LaNiSb [#216] by the relaxation of a second structure type (r2SCAN) => calculated Kohn–Sham gap of the ZrBeSi-type polymorph relative to the original structure -0.57 eV, volume change on transformation to the ZrBeSi-type structure -0.7 %
ScCuGe [#216] by the relaxation of a second structure type (r2SCAN) => calculated Kohn–Sham gap of the ZrBeSi-type polymorph relative to the original structure 0.00 eV, volume change on transformation to the ZrBeSi-type structure -4.3 %
KSrSb [#216] by the relaxation of a second structure type (r2SCAN) => calculated Kohn–Sham gap of the ZrBeSi-type polymorph relative to the original structure -0.82 eV, volume change on transformation to the ZrBeSi-type structure -17.4 %